Simulation summary

At the r2SCAN on r2SCAN+rVV10 geometries level, intact adsorbed iPrOH on hydroxylated m-HfO₂(-111) with 2.3 terminal OH, 2.3 bridging OH and 2.3 H₂O per nm² (coverage 0.76 per nm²) shows a ΔE_vac (adsorbate-covered minus adsorbate-free surface) of -0.50 eV. At the r2SCAN on r2SCAN+rVV10 geometries level, the adsorbed product of the step N-SiH2(NEt2)* + NH2 → N-SiH(NH2)(NEt2)* + H (earlier: SiH2(NEt2)2 binds at N-H and loses NEt2 as HNEt2) on (0001) surface of β-Si₃N₄ with NH₂ and NH coverages of 6.0 and 6.0 nm⁻² (coverage 0.67 per nm²) (remark: the product may have lower forms) shows a ΔE_vac (adsorbate-covered minus adsorbate-free surface) of 0.05 eV. According to r2SCAN on r2SCAN+rVV10 geometries, intact adsorbed BF3 on NH₂- and H-passivated Si(100)-2×1 (one of each per dimer, NH₂ lining one side of the row and H the other) (coverage 0.85 per nm²) has a ΔE_vac (adsorbate-covered minus adsorbate-free surface) of 0.25 eV.